Task: estimate the r2SCAN+rVV10 result for the reaction Ru(tmm)(CO)3 → Ru(tmm)(CO)2* + CO* (Ru(tmm)(CO)3 = tricarbonyl(trimethylenemethane)ruthenium) at a full inhibitor layer of 1,3-dimethylimidazol-2-ylidene (bound by IMe → C5H7N2* + ½ H2; 3.4 per nm²) on clean (100)-oriented TiN surface (A = 1.78 nm² per cell) (remark: not checked against measurements; a product has no bond to the surface, and might desorb; its electronic state is in doubt).
Answer: ΔE_r for forming the adsorbed products from the non-interacting reactants -0.17 eV

Q: What does transition-state theory on r2SCAN+rVV10 give for bis(1-dimethylamino-2-propoxo)copper adsorbed on bare Ru(0001) surface (1.57 nm² supercell, gas pressure 10 Pa) (remark: the adsorbed molecule has a nearly broken bond)?
A: The log10 of the fractional coverage of physisorbed or chemisorbed intact molecules in equilibrium with the gas at 250 °C, not counting reactions is 0.0.

Q: What does optB88-vdW//r2SCAN+rVV10 give for the reaction O-[C6H12BO2]* + Hf(NMe2)4 → O-Hf(NMe2)3* + [C6H12BO2]NMe2 (Hf(NMe2)4 = tetrakis(dimethylamido)hafnium) at a full inhibitor layer of pinacolborane (bound by HBpin + H* → BC6H12O2* + H2; 3.3 per nm²), less one molecule per cell, on amorphous HfO2 with 6.7 OH per nm² (1.19 nm² cell) (remark: not checked against measurements; from a constrained structure, not a true saddle; one patch of a glass that a learned potential made; the true top may be higher)?
A: The transition-state energy relative to the separated reactants is 0.20 eV and the activation energy from the adsorbed state is 1.50 eV.

Q: What does r2SCAN+rVV10 give for the reaction C4H9S* + H2O → BuSH + OH* at a full inhibitor layer of butanethiol (bound by BuSH + OH* → C4H9S* + H2O; 5.7 per nm²) on wurtzite CoO(0001) with 5.7 bridging OH per nm² (a model of cobalt's native oxide) (1.40 nm² cell) (remark: this method missed its lab check on layers' densities and losses)?
A: The transition-state energy relative to the separated reactants is 0.12 eV, the ΔE_r for forming the adsorbed products from the non-interacting reactants is -0.08 eV, the overall reaction energy, separated reactants to separated products is 1.37 eV, the E(separated products) − E(separated reactants), with the surface annealed is 0.77 eV and the desorption energy of the gaseous by-product is 1.45 eV.

Q: What does transition-state theory on ωB97M-V//r2SCAN+rVV10 give for tetrakis(dimethylamido)hafnium adsorbed on a full inhibitor layer of (dimethylamino)trimethylsilane (bound by SiMe3(NMe2) + H* → SiC3H9* + C2H7N; 3.3 per nm²), less one molecule per cell, on Si0.5Ge0.5(100) with Si-OH and Ge-H on every dimer, zigzagging between the two sides of the row (A = 1.22 nm² per cell) (remark: not checked against measurements; one random arrangement of the alloy; with estimated vibrations)?
A: The Arrhenius E_a for molecular desorption at 250 °C is 0.85 eV, the log10 of the molecular desorption rate constant in s⁻¹ at 150 °C is 9.0, the log10 of the molecular desorption rate constant in s⁻¹ at 250 °C is 10.9 and the log10 of the molecular desorption rate constant in s⁻¹ at 350 °C is 12.2.

Task: estimate the rev-vdW-DF2//r2SCAN+rVV10 result for the reaction MoF6 → MoF4* + F* + F* at a full inhibitor layer of butanethiol (bound by BuSH → C4H9S* + ½ H2; 5.9 per nm²), less one molecule per cell, on bare Mo(110) (1.54 nm² cell) (remark: not checked against measurements; the inhibitors move aside, over an unknown barrier).
Answer: ΔE_r for forming the adsorbed products from the non-interacting reactants -3.03 eV

Q: What does transition-state theory on r2SCAN+rVV10 give for the reaction MoO2Cl2 → MoO2Cl* + Cl* on Ge(100)-2×1:H, with a single H on every dimer atom (1.28 nm² supercell, gas pressure 10 Pa) (remark: this method missed its lab check on sticking probabilities; a lower path may exist; with estimated vibrations)?
A: The log10 of the forward prefactor in s⁻¹ at 250 °C, with the adsorbed state as the initial state is 12.2 and the common logarithm of the forward reaction rate coefficient (per second, from the adsorbed state) at 250 °C is -4.5.

Q: What does rev-vdW-DF2//r2SCAN+rVV10 give for the reaction Ru(EtCp)(NC4H4) → Ru(NC4H4)* + EtCp* (Ru(EtCp)(NC4H4) = (ethylcyclopentadienyl)(pyrrolyl)ruthenium) on bare Pt(111) surface (A = 1.07 nm² per cell) (remark: r2SCAN+rVV10 missed its lab check on barriers; a lower, reacted state exists; crowded by its periodic images; its electronic state is in doubt)?
A: The activation energy from the adsorbed state is 0.99 eV.

Q: What does transition-state theory on rev-vdW-DF2//r2SCAN+rVV10 give for the reaction Ru(tmm)(CO)3 → Ru(tmm)(CO)2* + CO (Ru(tmm)(CO)3 = tricarbonyl(trimethylenemethane)ruthenium) on β-Si3N4(0001) covered with Cl (6.0 nm⁻²) and NH (6.0 nm⁻²) (1.50 nm² supercell, gas pressure 10 Pa) (remark: this method missed its lab check on sticking probabilities)?
A: The Arrhenius activation energy of the reaction from the adsorbed state at 250 °C is 1.82 eV, the common logarithm of the forward reaction rate coefficient (per second, from the adsorbed state) at 250 °C is -3.8, the log10 of the reverse rate constant in s⁻¹ at 250 °C is 10.0 and the log10 of the reaction probability per impingement at T = 250 °C is -18.6.

Q: What does transition-state theory on HSE06-D3(BJ)//r2SCAN+rVV10 give for the reaction Ru(EtCp)2 → Ru(EtCp)* + EtCp* (Ru(EtCp)2 = bis(ethylcyclopentadienyl)ruthenium) on hydroxylated w-ZnO(0001) with 5.6 bridging OH nm⁻² (1.08 nm² supercell, gas pressure 10 Pa) (remark: r2SCAN+rVV10 missed its lab check on sticking probabilities; crowded by its periodic images; the polar slab has an unscreened field; the product can fall back, so it assumes a further step that takes 1 s; the saddle covers only part of the step)?
A: The common logarithm of the net per-site reaction rate in s⁻¹ at 150 °C, competition from other reactions ignored is -7.5, the common logarithm of the net per-site reaction rate in s⁻¹ at 250 °C, competition from other reactions ignored is -6.5, the common logarithm of the net per-site reaction rate in s⁻¹ at 350 °C, competition from other reactions ignored is -7.4 and the common logarithm of the net per-site reaction rate in s⁻¹ at 450 °C, competition from other reactions ignored is -8.3.

Q: What does rev-vdW-DF2//r2SCAN+rVV10 give for the reaction MoF6 → MoF5* + F* at a full inhibitor layer of (dimethylamino)trimethylsilane (bound by SiMe3(NMe2) → SiC5H14N* + ½ H2; 2.0 per nm²) on bare W(110) (1.48 nm² cell) (remark: not checked against measurements; the inhibitors move aside, over an unknown barrier)?
A: The ΔE_r for forming the adsorbed products from the non-interacting reactants is -3.72 eV.

Task: estimate the transition-state theory on ωB97M-V//r2SCAN+rVV10 result for the reaction O-H* + HfCp(NMe2)3 → O-Hf(C5H5)(NMe2)2* + HNMe2 (HfCp(NMe2)3 = (cyclopentadienyl)tris(dimethylamido)hafnium) at a full inhibitor layer of CF3COOH (bound by CF3COOH + OH* → C2O2F3* + H2O; 3.4 per nm²), less one molecule per cell, on non-crystalline SiO2 with 4.1 surface OH groups per square nanometer (1.45 nm² supercell, gas pressure 10 Pa) (remark: not checked against measurements; one patch of a glass that a learned potential made; the slab has a lower form; with estimated vibrations).
Answer: common logarithm of the forward reaction rate coefficient (per second, from the adsorbed state) at 250 °C 11.7, log10 of the reverse rate constant in s⁻¹ at 250 °C 9.5 and log10 of the reaction probability per impingement at T = 250 °C -0.3

Q: What does RPBE//r2SCAN+rVV10 give for H2 adsorbed on a full inhibitor layer of aniline (bound by aniline → C6H6N* + H*; 4.5 per nm²) on bare TiSi2 (C54) (001) (A = 1.57 nm² per cell) (remark: r2SCAN+rVV10 missed its lab check on layers' densities and losses; the slab has a lower form)?
A: The adsorption energy for molecular (undissociated) adsorption, negative if favorable is 0.18 eV.

Task: estimate the transition-state theory on optB88-vdW//r2SCAN+rVV10 result for the reaction O-H* + HfCl4 → O-HfCl3* + HCl at a full inhibitor layer of bis(dimethylamino)dimethylsilane (bound by SiMe2(NMe2)2 + H* → SiC4H12N* + C2H7N; 2.0 per nm²), less one molecule per cell, on amorphous MoO3, OH coverage 4.1 nm⁻² (native MoOx model) (1.46 nm² supercell, gas pressure 10 Pa) (remark: not checked against measurements; an unconfirmed saddle; one patch of a glass that a learned potential made; with estimated vibrations).
Answer: common logarithm of the net per-site reaction rate in s⁻¹ at 150 °C, competition from other reactions ignored 4.2, common logarithm of the net per-site reaction rate in s⁻¹ at 250 °C, competition from other reactions ignored 4.1 and common logarithm of the net per-site reaction rate in s⁻¹ at 350 °C, competition from other reactions ignored 4.1

Task: estimate the transition-state theory on HSE06-D3(BJ)//r2SCAN+rVV10 result for the reaction O-H* + MoCl5 → O-MoCl4* + HCl at a full inhibitor layer of acetylacetone (enol) (bound by Hacac + OH* → C5H7O2* + H2O; 3.6 per nm²), less one molecule per cell, on non-crystalline Al2O3 with 7.2 surface OH groups per square nanometer (1.11 nm² supercell, gas pressure 10 Pa) (remark: not checked against measurements; from a constrained structure, not a true saddle; one patch of a glass that a learned potential made; the slab has a lower form; the top may be a constrained point on the way into the layer; with estimated vibrations).
Answer: Arrhenius activation energy of the reaction from the adsorbed state at 400 °C 0.30 eV, common logarithm of the forward reaction rate coefficient (per second, from the adsorbed state) at 400 °C 9.8 and log10 of the reaction probability per impingement at T = 400 °C -2.3

Task: estimate the transition-state theory on r2SCAN+rVV10 result for the reaction MoH2(PhEt)* + H2 → MoH2(H2)* + PhEt on Si(100)-(2×1), with one H on each dimer atom, carrying the product of Mo(PhEt)2 → Mo(PhEt)* + PhEt (with further changes of bonds) (1.18 nm² supercell, gas pressure 10 Pa) (remark: not checked against measurements; a lower path may exist; a structure isn't fully relaxed; the adsorbed product is no minimum; the precursor's own reaction is doubtful; the products lie above the transition state).
Answer: common logarithm of the net per-site reaction rate in s⁻¹ at 150 °C, competition from other reactions ignored -24.3, common logarithm of the net per-site reaction rate in s⁻¹ at 250 °C, competition from other reactions ignored -17.9, common logarithm of the net per-site reaction rate in s⁻¹ at 350 °C, competition from other reactions ignored -13.7 and common logarithm of the net per-site reaction rate in s⁻¹ at 450 °C, competition from other reactions ignored -10.7

Task: estimate the r2SCAN+rVV10 result for tetrakis(dimethylamido)hafnium adsorbed on a full inhibitor layer of ethanol (bound by EtOH → C2H5O* + ½ H2; 7.8 per nm²), less one molecule per cell, on bare cubic TaN(100), distorted (A = 1.54 nm² per cell) (remark: not checked against measurements; its electronic state is in doubt; the ideal slab's distortion is peculiar to this cell).
Answer: adsorption energy for molecular (undissociated) adsorption, negative if favorable -0.67 eV

Task: estimate the optB88-vdW//r2SCAN+rVV10 result for the reaction Mo(CO)2(NO)* + H2 → MoH(CO)2(NO)* + H* (with that H on an atom that held the fragment) on hydroxylated monoclinic ZrO2(-111), with 4.5 bridging OH per nm², carrying the product of O-H* + Mo(MeCp)(CO)2(NO) → O-Mo(CO)2(NO)* + MeCpH (A = 1.33 nm² per cell) (remark: not checked against measurements; the reference surface relaxed to a lower form).
Answer: activation energy from the adsorbed state 0.60 eV, transition-state energy relative to the separated reactants 0.52 eV and ΔE_r for forming the adsorbed products from the non-interacting reactants -0.71 eV

Task: estimate the rev-vdW-DF2//r2SCAN+rVV10 result for the reaction Si-H* + Ru(tmm)(CO)3 → Si-Ru(CO)3(tmm·H)* (Ru(tmm)(CO)3 = tricarbonyl(trimethylenemethane)ruthenium) on H-passivated 4H-SiC(0001) with one H atom per top-layer Si (A = 0.98 nm² per cell) (remark: r2SCAN+rVV10 missed its lab check on barriers; on the hexagonally stacked one of this polytype's two terraces).
Answer: activation energy from the adsorbed state 2.08 eV and transition-state energy relative to the separated reactants 1.76 eV

Task: estimate the HSE06-D3(BJ)//r2SCAN+rVV10 result for the reaction Ru(acac)2(CO)2 → RuC12H14O6* (in which its C bonds to the surface's O; Ru(acac)2(CO)2 = bis(acetylacetonato)dicarbonylruthenium) on non-crystalline TiO2 with 4.1 surface OH groups per square nanometer (A = 1.46 nm² per cell) (remark: not checked against measurements; one patch of a glass that a learned potential made).
Answer: ΔE_r for forming the adsorbed products from the non-interacting reactants -0.74 eV

Q: What does transition-state theory on ωB97M-V//r2SCAN+rVV10 give for the reaction MoOCl3* + H2 → MoHOCl2* + HCl on a-WO3 (4.1 OH nm⁻²), modelling the native oxide of tungsten, bearing the surface product of O-H* + MoOCl4 → O-MoOCl3* + HCl (1.46 nm² supercell, gas pressure 10 Pa) (remark: not checked against measurements; one patch of a glass that a learned potential made; the precursor's own reaction is doubtful; the reference surface relaxed to a lower form)?
A: The Arrhenius activation energy of the reaction from the adsorbed state at 250 °C is 1.25 eV, the common logarithm of the forward reaction rate coefficient (per second, from the adsorbed state) at 250 °C is -1.8, the log10 of the reverse rate constant in s⁻¹ at 250 °C is 4.2, the E_a for desorption of the gaseous product (Arrhenius, 250 °C) is 0.22 eV, the log10 of the rate coefficient for desorption of the gaseous product in s⁻¹ at 250 °C is 12.3 and the log10 of the reaction probability per impingement at T = 250 °C is -14.4.

Q: What does optB88-vdW//r2SCAN+rVV10 give for HfI4 adsorbed on a full inhibitor layer of butylphosphonic acid (bound by BuPO3H2 → PC4H10O3* + ½ H2; 5.4 per nm²) on bare Cu(111) surface (A = 1.48 nm² per cell) (remark: not checked against measurements)?
A: The adsorption energy for molecular (undissociated) adsorption, negative if favorable is -0.51 eV.

Q: What does transition-state theory on rev-vdW-DF2//r2SCAN+rVV10 give for the reaction Mo(cht)(CO)3 → Mo(cht)(CO)2* + CO* (Mo(cht)(CO)3 = tricarbonyl(cycloheptatriene)molybdenum) on bare Co(0001) (0.84 nm² cell, gas at 10 Pa) (remark: this method missed its lab check on sticking probabilities)?
A: The common logarithm of the net per-site reaction rate in s⁻¹ at 150 °C, competition from other reactions ignored is 4.2, the common logarithm of the net per-site reaction rate in s⁻¹ at 250 °C, competition from other reactions ignored is 4.1, the common logarithm of the net per-site reaction rate in s⁻¹ at 350 °C, competition from other reactions ignored is 4.1 and the common logarithm of the net per-site reaction rate in s⁻¹ at 450 °C, competition from other reactions ignored is 4.1.

Q: What does transition-state theory on rev-vdW-DF2//r2SCAN+rVV10 give for the reaction Hf(NEtMe)4 → Hf(NEtMe)3* + NEtMe* (with further changes of bonds; Hf(NEtMe)4 = tetrakis(ethylmethylamido)hafnium) on bare NiSi(010) surface, indexed in Pnma with b as the shortest axis (2.26 nm² supercell, gas pressure 10 Pa) (remark: this method missed its lab check on sticking probabilities; other bonds change too; the product can fall back, so it assumes a further step that takes 1 s; the saddle may be that of another motion; the slab has a lower form; with estimated vibrations)?
A: The common logarithm of the net per-site reaction rate in s⁻¹ at 150 °C, competition from other reactions ignored is -10.9, the common logarithm of the net per-site reaction rate in s⁻¹ at 250 °C, competition from other reactions ignored is -8.7, the common logarithm of the net per-site reaction rate in s⁻¹ at 350 °C, competition from other reactions ignored is -9.0 and the common logarithm of the net per-site reaction rate in s⁻¹ at 450 °C, competition from other reactions ignored is -10.6.